According to DFT (PBEsol), Ta$_3$W$_2$C$_5$ in C2/m, No. 12 (-1.5% biaxial strain in the (001) plane) has a volume of 10 Å3/atom.